Computed values

BN in F$\bar{4}$3m, no. 216, slip by 1/6[11$\bar{2}$] on the (111) plane, glide set, free-hole concentration of 10×10²⁰ cm⁻³ by r2SCAN → magnitude of the slip displacement vector 1.474 Å
amorphous InGaZnO_x (In/Ga/Zn molar ratio 10/1/1), O atom (bonded to 3 In; 1.64 Å from the defect) at interstitial H (charge +1; as a hydroxyl; nearest metals In at 2.7 Å, In at 2.7 Å, In at 2.8 Å, In at 2.8 Å and In at 2.9 Å) by LAK on r2SCAN geometries (remark: such values missed their lab check; a learned potential made the glass) → electric quadrupole coupling constant C_Q of the O-17 nucleus 3.76 MHz
gas-phase reaction Li(OH) → Li + OH by ωB97M-V//PBE0-D3(BJ) (remark: not checked against measurements) → bond dissociation enthalpy (BDE) at 298 K 430.8 kJ/mol, Δ$_r$G (298 K, 1 bar) 398 kJ/mol, Δ$_r$G (500 K, 1 bar) 375 kJ/mol, Δ$_r$G (700 K, 1 bar) 352 kJ/mol
peroxide defect formed by hole self-trapping (charge state +2) in amorphous In-Ga-Zn-O (In:Ga:Zn = 1:3:2), on atoms within a few Å of an O site at the VBM, initially bonded to Zn (1.90 Å), Zn (1.91 Å) and In (2.06 Å) by HISS (remark: a learned potential made the glass; not checked against measurements, and a related check on crystals missed; one site in one model) → trap depth E$_c$ − E$_t$ (2+/0) 2.74 eV, trap level E$_t$ − E$_v$ (2+/0) 1.02 eV
rutile TiO2 with 1 Y for Ti and 1 Cl for O in 8 formula units, lowest arrangement found, stress-free, space group Cm, the ideal rutile cell's axes a ≤ b, single domain at 0 K and fixed strain by PBEsol (remark: the same calculation in r2SCAN+rVV10 missed its lab check; the cell is polar, so this may be a frozen ferroelectric's response; undoped rutile TiO2 comes out much too soft) → minimum principal static relative permittivity 19.0, intermediate principal static relative permittivity 44.2, highest principal value of the static permittivity tensor 166
amorphous InGaZnO4, In atom (bonded to 5 O; 3.12 Å from the defect) at interstitial H (charge -1; as a hydroxyl; nearest metals Zn at 2.4 Å, Ga at 2.4 Å, Zn at 2.5 Å, In at 2.7 Å and In at 2.8 Å) by r2SCAN (remark: such values missed their lab check, which had only other elements; a learned potential made the glass; metals trap two of the electrons, and in HSE06 such forms are almost never as stable as charge +1) → C_Q (e²qQ/h) of ¹¹⁵In 189 MHz, EFG asymmetry parameter η 0.49
monoclinic HfO$_2$ in P2$_1$/c, no. 14, N interstitial adjacent to a H interstitial, total magnetic moment 0 μB for q = +2 and 1 μB for q = +1, metastable configuration at q = +2 by HSE06 (remark: one charge is never the lowest (negative U); from an extrapolated curve; such values missed their lab check) → ΔE$_{rel}$ at q = +1, initial geometry q = +2 4.77 eV
amorphous SiO$_2$ with 4.1 OH per 100 Å² of surface, tricarbonyl(trimethylenemethane)ruthenium adsorbed on a full inhibitor layer of pivalic acid (bound by tBuCOOH + OH* → C5H9O2* + H2O; 2.8 per nm²), 1.45 nm² supercell, gas pressure 10 Pa by transition-state theory on optB88-vdW//r2SCAN+rVV10 (remark: not checked against measurements; one patch of a glass that a learned potential made; the slab has a lower form; with estimated vibrations) → common logarithm of the fraction of sites occupied by the intact molecule at equilibrium at 250 °C, disregarding reactions -5.9
C in Fd-3m, W on C's site, neutral, 2 unpaired electrons, 1e20 defects/cm³ by HSE06 (partly with r2SCAN force constants) + T-matrix and Boltzmann transport (remark: the same calculation in r2SCAN missed its lab check; leaves out scattering by the defect's spin or reorientation; from a small supercell, whose images affect the defect strongly) → avg. phonon-defect relaxation rate 1/τ$_{def}$ (f = 4 THz) 1100 ns⁻¹, avg. phonon-defect relaxation rate 1/τ$_{def}$ (f = 6 THz) 56 ns⁻¹, avg. phonon-defect relaxation rate 1/τ$_{def}$ (f = 8 THz) 37 ns⁻¹, avg. phonon-defect relaxation rate 1/τ$_{def}$ (f = 12 THz) 68 ns⁻¹, avg. phonon-defect relaxation rate 1/τ$_{def}$ (f = 16 THz) 160 ns⁻¹, avg. phonon-defect relaxation rate 1/τ$_{def}$ (f = 24 THz) 130 ns⁻¹
gaseous Ta(NMe2)5, name: pentakis(dimethylamido)tantalum (PDMAT) by ωB97X-D3(BJ) → net Hirshfeld charge on the Ta atom 0.73 e, Hirshfeld charge of the most electron-rich dimethylamido ligand -0.16 e, highest charge on one dimethylamino ligand from Hirshfeld population analysis -0.11 e
clean W(110) surface, reaction Hf(NMe2)4 → C8H23HfN4* + H* (by C-H scission; Hf(NMe2)4 = tetrakis(dimethylamido)hafnium) at a full inhibitor layer of trimethoxy(phenyl)silane (bound by SiPh(OMe)3 → SiC9H13O3* + ½ H2; 1.3 per nm²), surface cell area 1.48 nm² by r2SCAN+rVV10 → reacting C···H separation at the transition state 1.52 Å, reacting H···W separation at the transition state 1.84 Å, reacting C···W separation at the transition state 2.31 Å
Al-substituted rutile TiO$_2$ (16-f.u. supercell, 2 Al_Ti, 1 oxygen vacancy), P1 configuration, lowest in energy of those found, (101) film with in-plane lattice 50% of the way from unstrained to RuO$_2$-matched, ideal rutile setting by PBEsol on r2SCAN+rVV10 geometries (remark: not checked against measurements; the rutile cell can't hold a distortion that may lower it; for one orientation of the dopants) → average oxygen Born charge along a -2.78 e, mean Born charge of oxygen in the b direction -2.72 e, ⟨Z*$_{cc}$⟩ of O -3.44 e
aqueous [V(OH)$_2$(H$_2$O)$_4$]⁺ ion, S = 1 state in an octahedral environment by B3LYP-D4/C-PCM with no outer waters → largest harmonic wavenumber 3824 cm⁻¹
[TiO(OH)$_4$]²⁻(aq) + C$_6$H$_6$O$_2$(aq) ⇌ [TiO(C$_6$H$_4$O$_2$)(OH)$_2$]²⁻(aq) + 2 H$_2$O, ligand, in any protonation state: catecholate by ωB97M-V/SMD//B3LYP-D4 with 12 explicit outer waters plus a DLPNO-CCSD(T) correction found without them (remark: not checked against measurements, and ωB97M-V/SMD's mean absolute error on binding constants is 1.8 log units) → log_10 K (25 °C) 9.2
AlMe2Cl on clean Co(0001), non-dissociative adsorption, θ = 1.19 nm⁻² by r2SCAN+rVV10 (remark: partly dissociated, with a bond stretched by over 18%; at best metastable, as a reacted form is lower in r2SCAN+rVV10) → minimum Cl-Co distance between adsorbate Cl and surface Co 2.46 Å, minimum Al-Co distance between adsorbate Al and surface Co 2.38 Å, minimum C-Co distance between adsorbate C and surface Co 2.11 Å, minimum H-Co distance between adsorbate H and surface Co 1.84 Å, largest change in Al–C bond distance upon adsorption 0.482 Å, largest change in Al–Cl bond distance upon adsorption 0.269 Å
an isolated pair of neutral S and Lu atoms, lowest electronic state found, relative to the separate atoms by scalar-relativistic r2SCAN (remark: not checked against measurements) → pair potential V(r) at r = 0.25 Å 10557.1 eV, pair potential V(r) at r = 0.3 Å 6697.2 eV, pair potential V(r) at r = 0.35 Å 4470.9 eV, pair potential V(r) at r = 0.4 Å 3100.7 eV, pair potential V(r) at r = 0.45 Å 2199.1 eV, pair potential V(r) at r = 0.5 Å 1578.9 eV